First-principles data

We ran EAM (force field) on Al1 Co10 Ti1 (Imm2) and found that its shear modulus (VRH average) is 53.86 GPa, its E$_{VRH}$ is 145.6 GPa, its frequency of the highest optical mode at Γ in the computed cell is 348.2 cm-1, its E$_{mix}$ (ref. Co$_{5}$Al and Co$_{5}$Ti, both P$\bar{6}$2m) is -1.527 meV per atom, its polycrystalline Poisson's ratio ν (Hill average) is 0.351 and its longitudinal wave velocity of the polycrystalline aggregate is 5.535 km/s.
We ran MACE-MPA-0 (machine-learned potential) on C4 Si1 Ta1 Zr2 (P3m1) and found that its shear modulus (VRH average) is 38.78 GPa, its E$_{VRH}$ is 107.5 GPa, its elastic constant C$_{11}$ is 206.7 GPa, its elastic constant C$_{12}$ is 125.0 GPa, its elastic constant C$_{13}$ is 127.6 GPa and its elastic constant C$_{33}$ is 251.5 GPa.
When Cs4Cu4TeSe3 (Cm) is calculated with MACE-MPA-0 (machine-learned potential), the shear modulus (VRH average) is 4.86 GPa, the E$_{VRH}$ is 12.83 GPa, the frequency of the highest optical mode at Γ in the computed cell is 304.2 cm-1, the E$_{mix}$ (ref. CsCuSe and CsCuTe, both Cmcm) is 6.807 meV per atom, the polycrystalline Poisson's ratio ν (Hill average) is 0.321 and the longitudinal wave velocity of the polycrystalline aggregate is 2.126 km/s.
When Al1 Ga1 Ru1 (Pmmm) is calculated with SevenNet-l3i5 (machine-learned potential), the shear modulus (VRH average) is 51.04 GPa, the E$_{VRH}$ is 135.1 GPa, the polycrystalline Poisson's ratio ν (Hill average) is 0.323, the longitudinal wave velocity of the polycrystalline aggregate is 5.504 km/s, the speed of sound (shear waves, polycrystal) is 2.813 km/s and the θ$_{D}$ from elastic constants is 365.1 K.
We ran PET-OMat-S (machine-learned potential) on Al1 Ce1 Ga1 Zn2 (Imm2) and found that its shear modulus (VRH average) is 46.97 GPa, its E$_{VRH}$ is 115.5 GPa, its polycrystalline Poisson's ratio ν (Hill average) is 0.230, its longitudinal wave velocity of the polycrystalline aggregate is 4.592 km/s, its speed of sound (shear waves, polycrystal) is 2.721 km/s and its θ$_{D}$ from elastic constants is 334.8 K.
We ran PET-MAD-S 1.6 (machine-learned potential) on Hg1 Rb2 Se1 (Fm$\bar{3}$m) and found that its shear modulus (VRH average) is 8.15 GPa, its E$_{VRH}$ is 20.78 GPa, its elastic constant C$_{11}$ is 21.77 GPa, its elastic constant C$_{12}$ is 12.16 GPa, its elastic constant C$_{44}$ is 11.61 GPa and its polycrystalline Poisson's ratio ν (Hill average) is 0.275.
We ran PET-OMat-S (machine-learned potential) on As2 In4 P1 Sb1 (P$\bar{4}$m2) and found that its shear modulus (VRH average) is 23.74 GPa, its E$_{VRH}$ is 60.92 GPa, its elastic constant C$_{11}$ is 82.67 GPa, its elastic constant C$_{12}$ is 21.43 GPa, its elastic constant C$_{13}$ is 36.51 GPa and its elastic constant C$_{33}$ is 66.51 GPa.
When Ag2Sb (Fm-3m) is calculated with MACE-MPA-0 (machine-learned potential), the shear modulus (VRH average) is 6.75 GPa, the E$_{VRH}$ is 19.46 GPa, the elastic constant C$_{11}$ is 59.49 GPa, the elastic constant C$_{12}$ is 53.66 GPa, the elastic constant C$_{44}$ is 11.71 GPa and the polycrystalline Poisson's ratio ν (Hill average) is 0.442.